1. ordered Mg$_{0.25}$Zn$_{0.75}$Se (P$\bar{4}$3m), at the lattice parameters of MgZn$_{3}$S$_{4}$: r2SCAN average nearest-neighbor distance 2.355 Å, Se-site bond length averaged over the 4 nearest neighbours 2.364 Å
2. ZrPt$_{6}$Si$_{4}$ (P$\bar{6}$m2), at the lattice parameters of ZrNi$_{6}$Si$_{4}$: r2SCAN average nearest-neighbor distance 2.267 Å, average first-shell bond length around the Pt site 2.461 Å
3. VInAsF$_{6}$ (P3): r2SCAN (remark: doubtful: two programs disagree under PBEsol) average nearest-neighbor distance 1.960 Å, c 6.452 Å, As-site bond length averaged over the 3 nearest neighbours 1.814 Å
4. CsCl-type CoSi, uniaxial [001] strain of +1%, laterally clamped: PBEsol average nearest-neighbor distance 2.393 Å, minimum first-shell distance around Si 2.393 Å, distance from silicon to the furthest atom in its first coordination sphere 2.393 Å
5. PdCuS$_{2}$ (Pmna), at the lattice parameters of PtCuS$_{2}$: r2SCAN average nearest-neighbor distance 2.296 Å, Pd-site bond length averaged over the 4 nearest neighbours 2.327 Å
6. GeSi3 (P-6m2), on the lattice of SnSi3: r2SCAN average nearest-neighbor distance 2.469 Å, Ge-site bond length averaged over the 4 nearest neighbours 2.494 Å
7. WPtRh (P4/nmm), at the lattice parameters of WPtCu: r2SCAN average nearest-neighbor distance 2.629 Å, Rh-site bond length averaged over the 12 nearest neighbours 2.681 Å
8. NiAs-type TiSe (P6$_{3}$/mmc), under biaxial strain of +2% in the (11$\bar{2}$0) plane, other dimensions fixed: r2SCAN average nearest-neighbor distance 2.633 Å, minimum first-shell distance around Ti 2.633 Å, distance from titanium to the furthest atom in its first coordination sphere 2.644 Å
9. CdMnCr$_{4}$Se$_{8}$ (F$\bar{4}$3m), at the lattice parameters of MgMnCr$_{4}$Se$_{8}$: r2SCAN average nearest-neighbor distance 2.528 Å, Cd-site bond length averaged over the 4 nearest neighbours 2.580 Å
10. AgZnAlS$_{3}$ (Cm), at the lattice parameters of AgZnGaS$_{3}$: HSE06 average nearest-neighbor distance 2.314 Å, Al-site bond length averaged over the 4 nearest neighbours 2.281 Å
11. HfZrO4 (Pmmn), +1.5% shear strain between [010] and [100]: PBEsol average nearest-neighbor distance 2.067 Å, minimum first-shell distance around Hf 2.064 Å, distance from hafnium to the furthest atom in its first coordination sphere 2.065 Å
12. Ba$_{3}$P$_{2}$O$_{8}$ (R$\bar{3}$m), +4.5% [1$\bar{1}$00]/[11$\bar{2}$0] shear strain: r2SCAN average nearest-neighbor distance 1.806 Å, minimum first-shell distance around P 1.537 Å, distance from phosphorus to the furthest atom in its first coordination sphere 1.554 Å
13. Ba2Pd3Ga (Pmm2), on the lattice of Ba2Au3Ga: r2SCAN average nearest-neighbor distance 2.874 Å, Pd-site bond length averaged over the 3 nearest neighbours 2.786 Å
14. Ga$_{2}$AlN$_{3}$ (I$\bar{4}$m2), under biaxial strain of -2.25% in the (110) plane, other dimensions fixed: r2SCAN average nearest-neighbor distance 1.892 Å, minimum first-shell distance around Al 1.866 Å, distance from aluminum to the furthest atom in its first coordination sphere 1.866 Å
15. La2PSe (P4/mmm), on the lattice of La2AsSe: r2SCAN average nearest-neighbor distance 3.069 Å, P-site bond length averaged over the 6 nearest neighbours 3.074 Å
16. CaZn$_{2}$GaSi (I4mm), at the lattice parameters of SrZn$_{2}$GaSi: PBEsol average nearest-neighbor distance 2.631 Å, Ca-site bond length averaged over the 16 nearest neighbours 3.307 Å